Simulation summary

[DFT (PBEsol)] Hf3TiRh2 (space group P4mm): DOS near EF (about ±0.4 eV) = 0.781 states/eV per atom, highest Gamma-point phonon wavenumber of the calculated cell = 265.2 cm^-1